Computed values

| Crystal | Symmetry | Case | Theory | Remark | A_iso(¹⁷⁷Hf) [MHz] | Axial part (A∥ − A_iso)/2 of the ¹⁷⁷Hf hyperfine tensor [MHz] |
|---|---|---|---|---|---|---|
| monoclinic HfO2 | P2_1/c | tantalum interstitial, charge -2, spin 1/2, about C1 symmetry, nucleus: Hf with 7 O at 2.04 to 2.28 Å, 3.5 Å from the atom with the most spin | r2SCAN on HSE06 geometries | hardly checked against measurements for such a metal; this charge is never the stable one; the orbital term is left out, and may be large; the isotropic part lacks core polarization | -11.7 | -0.45 |